hydroxylated monoclinic HfO2(-111), with 2.3 terminal OH and 2.3 bridging OH per nm², Hf atom (bonded to 4 O, and to 2 O of the surface) of intact adsorbed Hf(OiPr)4, coverage 0.57 per nm² by r²SCAN ΔSCF on r²SCAN+rVV10 geometries (remark: its lab check passed, but had no case like this; less sure for a transition metal in a compound) → hafnium 4f7/2 core-electron binding energy shift (ΔCEBE) from the same level in the substrate -0.23 eV, initial-state contribution to the substrate-referenced hafnium 4f7/2 binding-energy shift -0.52 eV, final-state contribution to the Hf 4f7/2 core-level shift relative to the substrate peak 0.29 eV